Simulation summary

## orthorhombic calcium titanate, As dopant on an O site (As$_{O}$) (5-fold site), 1 in 24
GGA-PBEsol results
calculated largest E$_{g}$ near the Fermi energy: 0.805 eV
calculated HOMO-LUMO gap: 0.274 eV
observed: undoped CaTiO3 (perovskite, Pnma): band gap = 3.56 eV